Simulation summary

Formula & Method & Remark & Interface distance d_int [angstrom] \\
\hline
Ir(111) deposited on BaO-terminated BaSnO₃(001) & r2SCAN+rVV10 & the interface didn't stay intact & 2.39 \\
Pt(111) deposited on AlF₃(112̄0) & r2SCAN+rVV10 & - & 2.79 \\
Mo(110) deposited on SnO₂(100) & r2SCAN+rVV10 & the interface didn't stay intact & 1.26 \\
Cu(001) deposited on LiNbO₃(112̄0) & r2SCAN+rVV10 & - & 1.66 \\
Cu(001) on Nb2O5(111) (B-type pentoxide structure) & r2SCAN+rVV10 & - & 1.61 \\
Pd(111) on ZnTiO3(0001) (ilmenite structure) & r2SCAN+rVV10 & - & 1.99 \\
TiAl(101) deposited on Sb₂O₃(100) & r2SCAN+rVV10 & - & 2.13 \\
Ta(110) deposited on Ti-terminated TiB₂(0001) & r2SCAN+rVV10 & - & 2.46 \\
RuAl(110) deposited on TaN-terminated Ta₂N(1̄21̄1) & r2SCAN+rVV10 & - & 2.12 \\
Ru(0001) deposited on rutile-structured TiO₂(100) & r2SCAN+rVV10 & - & 1.71 \\
Fe(110) on Ta-ended Ta2N(10−11) (ε-Fe2N structure) & r2SCAN+rVV10 & - & 1.37 \\
Mo(110) on LiTaO3(10−10) (lithium niobate structure) & r2SCAN+rVV10 & - & 1.55 \\
La(111) on SrO(110) (rock salt structure) & r2SCAN+rVV10 & - & 2.59 \\
Pd(111) deposited on Na₂O(111) & r2SCAN+rVV10 & - & 2.60 \\
Cu(111) deposited on MgF₂(110) & r2SCAN+rVV10 & - & 2.14 \\
Ni(111) deposited on TaSi₂(0001) & r2SCAN+rVV10 & - & 1.93 \\
Ir(001) on LiF(110) (rock salt structure) & r2SCAN+rVV10 & - & 2.33 \\
Ru(0001) deposited on LaScO₃(100) & r2SCAN+rVV10 & - & 1.62 \\
Ir(111) on ZrSiO4(101) (zircon structure) & r2SCAN+rVV10 & - & 2.28 \\
TiN(001) deposited on baddeleyite-structured ZrO₂(001) & r2SCAN+rVV10 & - & 2.04 \\
Co(0001) deposited on B-terminated Mo₂B(001) & r2SCAN+rVV10 & - & 1.45 \\
In(101) on TeO2(101) (paratellurite structure) & r2SCAN+rVV10 & - & 2.20 \\
Rh(111) on WO3(−101) (monoclinic tungsten trioxide structure) & r2SCAN+rVV10 & - & 1.63 \\
Au(001) deposited on Li-terminated LiAlO₂(101) & r2SCAN+rVV10 & - & 0.81 \\